DFT results

Task: estimate the transition-state theory on optB88-vdW//r²SCAN+rVV10 result for the reaction O-H* + PH2(tBu) → O-PH(tBu)* + H2 (PH2(tBu) = (tert-butyl)phosphine) on amorphous SiO2 surface with an OH density of 4.1 nm⁻² (1.45 nm² cell, gas at 10 Pa) (remark: r2SCAN+rVV10 missed its lab check on sticking probabilities; one patch of a glass that a learned potential made; the slab has a lower form; with estimated vibrations).
Answer: Arrhenius activation energy of the reaction from the adsorbed state at 250 °C 2.68 eV, common logarithm of the forward reaction rate coefficient (per second, from the adsorbed state) at 250 °C -14.6, lg(k_rev/s⁻¹), T = 250 °C -9.3 and log10 of the reactive uptake coefficient at 250 °C -22.5

Task: estimate the transition-state theory on r²SCAN+rVV10 result for the reaction C5H7O2* + H2 → Hacac + H* at a full inhibitor layer of acetylacetone (enol) (bound by Hacac + NH2* → C5H7O2* + NH3; 3.4 per nm²) on amorphous Si3N4 film surface with NH2 and NH site densities of 4.3 and 4.3 nm⁻², respectively (1.16 nm² cell, gas at 10 Pa) (remark: this method missed its lab check on layers' densities and losses; a higher saddle may lie on the way; its edge-sharing tetrahedra may be unusually reactive; one patch of a glass that a learned potential made; the slab has a lower form).
Answer: Arrhenius activation energy of the reaction from the adsorbed state at 250 °C 1.99 eV, log10(ν / s⁻¹) of the reaction out of the adsorbed state at 250 °C 10.5, common logarithm of the forward reaction rate coefficient (per second, from the adsorbed state) at 250 °C -8.7, lg(k_rev/s⁻¹), T = 250 °C -4.4 and log10 of the reactive uptake coefficient at 250 °C -21.7

Q: What does transition-state theory on r²SCAN+rVV10 give for the reaction Mo(CO)6 → Mo(CO)5* + CO* at a full inhibitor layer of 3-hexyne (bound by hexyne → C6H9* + ½ H2; 3.4 per nm²) on clean (110) facet of W (1.48 nm² cell, gas at 10 Pa) (remark: not checked against measurements; a structure isn't fully relaxed; from a constrained structure, not a true saddle; with estimated vibrations)?
A: The Arrhenius activation energy of the reaction from the adsorbed state at 250 °C is 1.93 eV, the log10(ν / s⁻¹) of the reaction out of the adsorbed state at 250 °C is 10.0, the common logarithm of the forward reaction rate coefficient (per second, from the adsorbed state) at 250 °C is -8.6 and the base-10 logarithm of the per-site forward rate in s⁻¹ at 250 °C, assuming no reverse reaction is -17.3.

Task: estimate the transition-state theory on optB88-vdW//r²SCAN+rVV10 result for the reaction Ru(chd)(CO)3 → Ru(chd)(CO)2* + CO* (Ru(chd)(CO)3 = tricarbonyl(1,3-cyclohexadiene)ruthenium) at a full inhibitor layer of bis(dimethylamino)dimethylsilane (bound by SiMe2(NMe2)2 → SiC6H17N2* + ½ H2; 1.9 per nm²) on clean (0001) facet of Ru (1.57 nm² cell, gas at 10 Pa) (remark: not checked against measurements; from a constrained structure, not a true saddle; the inhibitors move aside, over an unknown barrier; the rate leaves out the wait in a deeper state, so may be far too fast; the top may be a constrained point on the way into the layer; with estimated vibrations).
Answer: Arrhenius activation energy of the reaction from the adsorbed state at 250 °C 0.93 eV, common logarithm of the forward reaction rate coefficient (per second, from the adsorbed state) at 250 °C 3.1, lg(k_rev/s⁻¹), T = 250 °C -11.8 and log10 of the reactive uptake coefficient at 250 °C -9.1

Task: estimate the transition-state theory on r²SCAN+rVV10 result for the reaction O-H* + MoO2Cl2 → O-MoO2Cl* + HCl at a full inhibitor layer of pivalic acid (bound by tBuCOOH + OH* → C5H9O2* + H2O; 3.6 per nm²) on amorphous Al2O3 surface with an OH density of 7.2 nm⁻² (1.11 nm² cell, gas at 10 Pa) (remark: not checked against measurements; a higher saddle may lie on the way; from a constrained structure, not a true saddle; one patch of a glass that a learned potential made; the slab has a lower form; the true top may be higher; with estimated vibrations).
Answer: Arrhenius activation energy of the reaction from the adsorbed state at 400 °C 2.60 eV, log10(ν / s⁻¹) of the reaction out of the adsorbed state at 400 °C 12.4, common logarithm of the forward reaction rate coefficient (per second, from the adsorbed state) at 400 °C -7.1 and log10 of the reactive uptake coefficient at 400 °C -22.2